First-principles data

1. TaSi₂ (space group P6₂22), neutral tantalum monovacancy: RPBE on r²SCAN geometries (remark: not checked against measurements) formation energy with μ_Ta = E_bulk(Ta) 2.99 eV
2. HCO* on CH-precovered Ir(111), 5.8 CH nm⁻², periodic surface cell of 1.03 square nanometres: r²SCAN+rVV10//rev-vdW-DF2 (remark: the same calculation in rev-vdW-DF2 missed its lab check on clean surfaces) energy of formation from CH₄(g), H₂O(g) and H₂(g) 1.51 eV, change in adsorption energy relative to the clean surface (positive = weaker binding) 0.32 eV
3. CH₂CCHCCH₂ adsorbed on the Al/Ni termination of NiAl(110): rev-vdW-DF2 (remark: this method missed its lab check) reaction energy of formation from gaseous CH₄ and gaseous H₂ 5.79 eV
4. Ta(NH)I₅ adsorbed on the N-terminated (101̄1) surface of ε-TaN: rev-vdW-DF2 (remark: this method missed its lab check; a pose with a barely broken bond is lower; some starts fell apart, so it may be short-lived) E_form using solid Ta and HI, NH₃ and H₂ gases as references -7.71 eV
5. SiBrCH₃ adsorbed on the (101̄2) facet of NbSi₂ with Si as the terminating layer: optB88-vdW//rev-vdW-DF2 (remark: the same calculation in rev-vdW-DF2 missed its lab check) ΔE_form (ref. CH₄(g), SiH₄(g), HBr(g), H₂(g)) -1.24 eV
6. CH₂C(CH₂)NCCHN on Ni-terminated δ-Ni₂Si(100), axes b < a < c: RPBE//rev-vdW-DF2 (remark: the same calculation in rev-vdW-DF2 missed its lab check) energy of formation from CH₄(g), NH₃(g) and H₂(g) 8.68 eV
7. CHNH on Ni(111): rev-vdW-DF2 (remark: this method missed its lab check) energy of formation from CH₄(g), NH₃(g) and H₂(g) 1.21 eV
8. CH₂NC on Ru(0001): r²SCAN+rVV10//rev-vdW-DF2 (remark: the same calculation in rev-vdW-DF2 missed its lab check) energy of formation from CH₄(g), NH₃(g) and H₂(g) 2.84 eV
9. oxygen interstitial defect in amorphous In-Ga-Zn oxide of metal composition In:Ga:Zn = 5:1:6, at a site where it rests at charge 0 as a peroxide ion, with O bonded to Ga at 1.88 Å, In at 2.37 Å, and O bonded to Zn at 2.01 Å, Zn at 2.12 Å, In at 2.36 Å, Fermi level at the conduction band minimum, against ½O2: HISS (remark: a learned potential made the glass; not checked against measurements, and a related check on crystals missed; a single hole may be bound too weakly; one site in one model; includes a lasting rearrangement of the glass) formation energy of the defect in the -1 charge state -0.10 eV
10. MoN (space group Pnma), neutral molybdenum monovacancy, Δμi ≤ 0 and vacancy E_f ≥ 0 as the only bounds on the rich limits, no limits from other compounds: PBEsol on r²SCAN geometries (remark: not checked against measurements; the perfect host can distort, which makes this less sure) energy of formation at Mo-rich chemical potentials 1.07 eV, energy of formation at N-rich chemical potentials 0.00 eV
11. CH₂C(CH₂)NH₂ bound to the (001) face of β-Mo₂N terminated by both molybdenum and nitrogen: r²SCAN+rVV10//rev-vdW-DF2 (remark: the same calculation in rev-vdW-DF2 missed its lab check; the program warned about an electronic state) energy of formation from CH₄(g), NH₃(g) and H₂(g) 1.34 eV
12. substitutional chlorine impurity (Cl_O) in low-density (5.53 g cm⁻³) amorphous InGaZnO₄, O site with Ga–O = 1.87 Å and In–O = 2.11, 2.24, 2.42 Å before defect formation, EF = E_CBM, chemical potentials from ½Cl₂ and ½O₂: HISS (remark: a learned potential made the glass; not checked against measurements; one site in one model) formation energy of the defect in the -1 charge state 3.64 eV
13. OH* on O-precovered Mo(110), 10.7 O nm⁻², periodic surface cell of 1.12 square nanometres: optB88-vdW//rev-vdW-DF2 (remark: the same calculation in rev-vdW-DF2 missed its lab check on clean surfaces; the layer has a lower arrangement that the search missed) reaction energy of formation from gaseous H₂O and gaseous H₂ -1.33 eV, change in adsorption energy relative to the clean surface (positive = weaker binding) 0.14 eV
14. a Si vacancy near the interface of SiO2 on Si(001) (model 3), 3.3 Å into the Si from interface 2, at a site bonded to 4 Si, Fermi level at the VBM of Si, against Si: HISS (remark: one site in one model; a nearby site is lower; a lower state of another sort isn't counted; includes a wider rearrangement of the stack; the defect moves or rebonds away from this site; not checked against measurements) formation energy, charge state 0 3.85 eV
15. atomic O adsorbed on Si-terminated CoSi2(111) precovered with 16.1 Si per nm², 1.12 nm² cell: rev-vdW-DF2 (remark: this method missed its lab check on clean surfaces) reaction energy of formation from gaseous H₂O and gaseous H₂ -0.29 eV, change in adsorption energy relative to the clean surface (positive = weaker binding) -0.16 eV
16. an O vacancy near the interface of amorphous SiO2 on amorphous InGaZnO4, 2.2 Å into the amorphous InGaZnO4 from interface 1, at a site bonded to 1 Ga + 1 In + 1 Zn, Fermi level at the VBM of amorphous InGaZnO4, against O2 molecules: r2SCAN (remark: one site in one model; not checked against measurements) formation energy, charge state +1 2.82 eV, formation energy, charge state 0 3.82 eV
17. CH₃C(CH₂)N adsorbed on the Ni/Si termination of NiSi(111): rev-vdW-DF2 (remark: this method missed its lab check) energy of formation from CH₄(g), NH₃(g) and H₂(g) 1.74 eV
18. vacant O site near the boundary between non-crystalline HfO₂ and non-crystalline InGa₃Zn₂O₈, with the Fermi level at the a-InGa₃Zn₂O₈ VBM and O₂ molecules as reference state, 0.9 Å into a-HfO₂ from interface 2, bonds to 2 hafnium and 1 zinc: HISS (remark: one site in one model; not converged with the cell's size; not checked against measurements) formation energy, charge state 0 5.10 eV
19. CCHCC on Rh(211): optB88-vdW//rev-vdW-DF2 (remark: the same calculation in rev-vdW-DF2 missed its lab check) reaction energy of formation from gaseous CH₄ and gaseous H₂ 5.12 eV
20. CH₃CCHC(CH₃)O adsorbed on the Al/Rh termination of RhAl(110): r²SCAN+rVV10//rev-vdW-DF2 (remark: the same calculation in rev-vdW-DF2 missed its lab check) energy of formation from CH₄(g), H₂O(g) and H₂(g) 4.95 eV
21. O interstitial in amorphous In-Ga-O (In:Ga = 1:1), at a site where it rests at charge 0 as a peroxide ion, with O bonded to Ga at 1.97 Å, In at 2.23 Å, In at 2.53 Å, and O bonded to Ga at 1.85 Å, In at 2.34 Å, Fermi level at the conduction band minimum, against ½O2: HSE06 (remark: a learned potential made the glass; not checked against measurements, and a related check on crystals missed; a single hole may be bound too weakly; one site in one model) formation energy of the defect in the -1 charge state 0.65 eV
22. interstitial H at the interfaces of SiO₂ on both polar surfaces of GaN, 0.1 Å into the amorphous SiO2 from interface 2, the N face, (000-1), of GaN against SiO2, bonded to 1 N at charge +1, bonded to 1 Si at charge -1, Fermi level at the VBM of GaN, against H2 molecules: r2SCAN (remark: one site in one model; the H stays a proton, with its electrons on the stack's own atoms; not checked against measurements) formation energy, charge state 0 1.32 eV
23. F on O's site in amorphous In-Ga-Zn oxide (In:Ga:Zn = 1:1:4), mean over sites, Fermi level at the conduction band minimum, against ½F2 and ½O2: HSE06 (relaxed in HSE06) (remark: a learned potential made the glass; not checked against measurements) formation energy of the defect in the +1 charge state -0.75 eV
24. O vacancy near the interface of SiO2 on the polar faces of 4H-SiC (model 3), 1.7 Å into the amorphous SiO2 from interface 2, the C face, (000-1), of 4H-SiC against SiO2, at a site bonded to 2 Si, Fermi level at the VBM of 4H-SiC, against O2 molecules: HSE06 (remark: one site in one model; not checked against measurements) formation energy, charge state 0 5.46 eV